Computed values

We ran r²SCAN on the intermetallic Sc5Cu2 (110) surface (No. 15) and found that its specific surface energy is 1.50 J/m2.
We ran HSE on ordered In0.875Al0.125As (No. 216) and found that its computed Eg is 0.62 eV.